Computed values

- Pd9Al2Bi (space group P4/mmm): r²SCAN unit cell dimension a 3.965 Å, lattice parameter c 11.75 Å
- CdPtSi (space group Pnma): r²SCAN unit cell dimension a 6.678 Å, cell parameter along the b axis 3.857 Å, lattice parameter c 7.878 Å, crystal density 10.98 g/cc, average nearest-neighbor distance ⟨dNN⟩ 2.566 Å, mean interatomic distance between silicon and its 4 nearest neighbouring atoms 2.507 Å
- ReB2-type tungsten diboride (space group P63/mmc): r²SCAN unit cell dimension a 2.927 Å, lattice parameter c 7.726 Å, crystal density 11.90 g/cc, average nearest-neighbor distance ⟨dNN⟩ 1.949 Å, minimum atomic pair distance r_min 1.801 Å; vs measured: WB2 (phase not stated): density 13 g/cm³
- Ca5Pd4Au (space group P4/mmm): r²SCAN unit cell dimension a 3.540 Å, lattice parameter c 17.48 Å
- Sc2Pt3Al (space group R-3m): r²SCAN unit cell dimension a 5.404 Å, lattice parameter c 12.02 Å
- W7Mo (space group P-4m2), Mn substituting for W (site 3 of 3), 14.3% Mn: GGA-PBEsol unit cell dimension a 4.969 Å, lattice parameter c 4.942 Å, doped-site bond distance d_avg, averaged over the 12 nearest neighbours 2.767 Å, relative change in volume per atom -4.050 %
- MoPt7 (space group I4/mmm): r²SCAN unit cell dimension a 3.933 Å, lattice parameter c 15.79 Å
- ZrVI6 (space group P-31m), Br on the I site, 1/18 substitution: r2SCAN+D3(BJ) (remark: not the ground state) unit cell dimension a 7.200 Å, lattice parameter c 6.730 Å, doped-site bond distance d_avg, averaged over the 2 nearest neighbours 2.645 Å, relative change in volume per atom -0.785 %